First-principles data

DFT (PBEsol) gives adsorbed atomic O on the (111) surface of cubic aluminum [Fm-3m, #225] (unreconstructed, with the B step (close-packed, with a triangular microfacet), on the vicinal (332) surface with terraces 13.1 Å wide, one O per 8.5 Å of step, with O at the step, in an hcp hollow, bonded to 2 Al of the terrace and 1 Al of the step's edge) (remark: not checked against measurements; on a coarse k-mesh; may be a saddle) an E − E(most stable step site) of 0.21 eV.
DFT (PBEsol) predicts that adsorbed atomic H on the (111) surface of cubic rhodium [Fm-3m, #225] (unreconstructed, with the B step (close-packed, with a triangular microfacet), on the vicinal (332) surface with terraces 12.3 Å wide, one H per 8.0 Å of step, with H at the step, in an fcc hollow, bonded to 1 Rh of the step's foot and 2 Rh of the terrace) (remark: not checked against measurements; on a coarse k-mesh; may be a saddle) has an E − E(most stable step site) of 0.16 eV.